DFT results

the reaction CH2C(C)OH* → CHC(C)OH* + H* on Ir(100); harmonic transition-state theory on RPBE//rev-vdW-DF2; log10 of the forward rate constant in s⁻¹ (200 °C) 7.2; log10 of the forward rate constant in s⁻¹ (300 °C) 8.1; log10 of the forward rate constant in s⁻¹ (400 °C) 8.8; log10 of the backward rate constant in s⁻¹ (300 °C, per site at unit coverages) 5.7
surface reaction Al(CH3)2Cl_ads → Al(CH3)Cl_ads + CH3_ads over Rh(100); harmonic transition-state theory on optB88-vdW//rev-vdW-DF2 (remark: the same calculation in rev-vdW-DF2 missed its lab check on barriers; it probably has a faster way to split; the saddle is mainly another motion than the bond's breaking); log10 of the forward rate constant in s⁻¹ (200 °C) 12.6; log10 of the forward rate constant in s⁻¹ (300 °C) 12.6; log10 of the forward rate constant in s⁻¹ (400 °C) 12.6; log10 of the backward rate constant in s⁻¹ (300 °C, per site at unit coverages) 8.9; log10 of the reaction probability per collision from the gas (300 °C) 0.0
reaction Ru(CH2CHCHCH2)(PhEt)* → Ru(cyclo[C(CHCH3)CHCHCHCHCH])(CH2CHCHCH2)* + H* on Ru(0001), PhEt: ethylbenzene; harmonic transition-state theory on optB88-vdW//rev-vdW-DF2 (remark: the same calculation in rev-vdW-DF2 missed its lab check on barriers; a bond is so stretched that an adsorbate may be little more than its pieces; the barrier may be far too high, as the path may not begin at the reactant's lowest pose); log10 of the forward rate constant in s⁻¹ (200 °C) 6.3; log10 of the forward rate constant in s⁻¹ (300 °C) 7.3; log10 of the forward rate constant in s⁻¹ (400 °C) 8.1
bond-breaking step CH3OH* → CH2OH* + hydrogen adatom on molybdenum (321) with a preadsorbed C6H6 density of 1.2 nm⁻², 1.67 nm² surface supercell; harmonic transition-state theory on rev-vdW-DF2 (remark: this method missed its lab check on clean surfaces' barriers); log10 of the forward rate constant in s⁻¹ (200 °C) 6.8; log10 of the forward rate constant in s⁻¹ (300 °C) 7.7; log10 of the forward rate constant in s⁻¹ (400 °C) 8.4; log10 of the backward rate constant in s⁻¹ (300 °C, per site at unit coverages) 1.5